Simulation summary

Calculations on the first transition state in the aqueous oxidation of the Ge-Si bond of Ge(SiH3)(OH)2-SiH3 (a cluster model of SiGe) by HO2⁻ (6 further explicit waters, etchant at 1 mol/L, multistep oxidation; at this point: Si-O forms) with B3LYP-D4/C-PCM yield a Ge–Si distance to the leaving group of 2.404 Å and an imaginary frequency magnitude of 34 cm-1.

Calculations on the intermediate in the aqueous cleavage of the Ge-Si bond of Ge(GeH3)2(OH)-SiH3 (a cluster model of SiGe) by HF2⁻ (3 further explicit waters, etchant at 1 mol/L, direct path with no adduct; at this point: with the bond broken and a new group on the center) with B3LYP-D4/C-PCM yield a Ge–Si distance to the leaving group of 3.977 Å, a Ge–F distance to the incoming group of 1.829 Å and an angle θ between the newly formed bond and the bond to the leaving group (LG) of 171 degrees.

With B3LYP-D4/C-PCM, we obtain for aqueous-phase GeH2(OH)-SiH3 (before any attack on the bond shown by the dash) a Ge–Si distance to the leaving group of 2.390 Å.

With B3LYP-D4/C-PCM, we obtain for the first transition state in the aqueous oxidation of the Ge-Si bond of GeH-Si at a corner of a ten-atom cage cut from silicon and capped with H, as on a (111) face, with Si elsewhere (a cluster model of SiGe) by H2O2 (3 further explicit waters, etchant at 1 mol/L, multistep oxidation; at this point: Si-O forms and 2 H transfers) a Ge–Si distance to the leaving group of 2.565 Å and an imaginary frequency magnitude of 494 cm-1.

With B3LYP-D4/C-PCM, we obtain for the first transition state in the aqueous oxidation of the Ge-Si bond of Ge(OSiH3)(SiH3)2-SiH3 (a cluster model of SiGe under its native oxide) by H2O2 (3 further explicit waters, etchant at 1 mol/L, multistep oxidation; at this point: Si-O forms and H transfer) a Ge–Si distance to the leaving group of 2.505 Å and an imaginary frequency magnitude of 417 cm-1.

With B3LYP-D4/C-PCM, we obtain for the transition state in the aqueous cleavage of the Ge-Si bond of Ge(SiH3)(OH)2-SiH3 (a cluster model of SiGe) by acid hydrolysis with H3O⁺ (3 further explicit waters, etchant at 1 mol/L, direct path with no adduct; at this point: Ge-O forms, Ge-Si breaks and 3 H transfers) a Ge–Si distance to the leaving group of 3.419 Å, an imaginary frequency magnitude of 105 cm-1, a forming Ge–O bond distance of 1.819 Å and a ∠(forming bond, bond to LG) of 165 degrees.

With B3LYP-D4/C-PCM, we obtain for the third transition state in the aqueous oxidation of the Ge-Si bond of Ge(SiH3)2(OH)-SiH3 (a cluster model of SiGe) by HO2⁻ (3 further explicit waters, etchant at 1 mol/L, multistep oxidation; at this point: Ge-O forms and O-O breaks) a Ge–Si distance to the leaving group of 5.255 Å, an imaginary frequency magnitude of 424 cm-1, a forming Ge–O bond distance of 2.809 Å and a ∠(forming bond, bond to LG) of 13 degrees.

With B3LYP-D4/C-PCM, we obtain for the transition state in the aqueous oxidation of the Ge-Si bond of GeH2(SiH3)-SiH3 (a cluster model of SiGe) by H2O2 with HCl (3 further explicit waters, etchant at 1 mol/L, its parts already together, one-step oxidation; at this point: Ge-O forms, Si-O forms, Ge-Si breaks, O-O breaks and H transfer) a Ge–Si distance to the leaving group of 2.518 Å, an imaginary frequency magnitude of 624 cm-1, a forming Ge–O bond distance of 2.667 Å and a ∠(forming bond, bond to LG) of 49 degrees.

With B3LYP-D4/C-PCM, we obtain for the second transition state in the aqueous cleavage of the Ge-Si bond of GeH-Si at a corner of a ten-atom cage cut from silicon and capped with H, as on a (111) face, with Si elsewhere (a cluster model of SiGe) by OH⁻ (3 further explicit waters, etchant at 1 mol/L, direct path with no adduct; at this point: H transfer) a Ge–Si distance to the leaving group of 4.165 Å and an imaginary frequency magnitude of 1545 cm-1.

With B3LYP-D4/C-PCM, we obtain for the second transition state in the aqueous oxidation of the Ge-Si bond of GeH2(OH)-SiH3 (a cluster model of SiGe) by HO2⁻ (3 further explicit waters, etchant at 1 mol/L, multistep oxidation; at this point: Ge-O forms, Ge-Si breaks and O-O breaks) a Ge–Si distance to the leaving group of 2.596 Å, an imaginary frequency magnitude of 312 cm-1, a forming Ge–O bond distance of 2.601 Å and a ∠(forming bond, bond to LG) of 39 degrees.

With B3LYP-D4/C-PCM, we obtain for the intermediate in the aqueous oxidation of the Ge-Si bond of GeH(SiH3)F-SiH3 (a cluster model of SiGe) by peracetic acid (3 further explicit waters, etchant at 1 mol/L, multistep oxidation; at this point: with the bond whole) a Ge–Si distance to the leaving group of 2.412 Å.

With B3LYP-D4/C-PCM, we obtain for the transition state in the aqueous cleavage of the Ge-Si bond of GeH(SiH3)(OH)-SiH3 (a cluster model of SiGe) by HF2⁻ (3 further explicit waters, etchant at 1 mol/L, direct path with no adduct; at this point: Ge-F forms, Ge-Si breaks and H transfer) a Ge–Si distance to the leaving group of 3.161 Å, an imaginary frequency magnitude of 85 cm-1, a forming Ge–F bond distance of 1.859 Å and a ∠(forming bond, bond to LG) of 165 degrees.

Calculations on the second intermediate in the aqueous oxidation of the Ge-Si bond of Ge(SiH3)(OH)2-SiH3 (a cluster model of SiGe) by HO2⁻ (3 further explicit waters, etchant at 1 mol/L, multistep oxidation; at this point: with the bond whole) with B3LYP-D4/C-PCM yield a Ge–Si distance to the leaving group of 2.441 Å.

Calculations on the sixth transition state in the aqueous oxidation of the Ge-Si bond of Ge(OH)2F-SiH3 (a cluster model of SiGe) by HO2⁻ (3 further explicit waters, etchant at 1 mol/L, multistep oxidation; at this point: Ge-O forms, O-O breaks and H transfer) with B3LYP-D4/C-PCM yield a Ge–Si distance to the leaving group of 4.910 Å, an imaginary frequency magnitude of 479 cm-1, a forming Ge–O bond distance of 2.343 Å and a ∠(forming bond, bond to LG) of 89 degrees.

With B3LYP-D4/C-PCM, we obtain for the first intermediate in the aqueous cleavage of the Ge-Si bond of Ge(SiH3)F2-SiH3 (a cluster model of SiGe) by HF2⁻ (3 further explicit waters, etchant at 1 mol/L, associative path; at this point: adduct) a Ge–Si distance to the leaving group of 2.396 Å, a Ge–O distance to the incoming group of 1.845 Å and an angle θ between the newly formed bond and the bond to the leaving group (LG) of 115 degrees.

With B3LYP-D4/C-PCM, we obtain for the first transition state in the aqueous oxidation of the Ge-Si bond of Ge(SiH3)(OH)2-SiH3 (a cluster model of SiGe) by H2O2 (3 further explicit waters, etchant at 1 mol/L, multistep oxidation; at this point: Si-O forms and 2 H transfers) a Ge–Si distance to the leaving group of 2.422 Å and an imaginary frequency magnitude of 693 cm-1.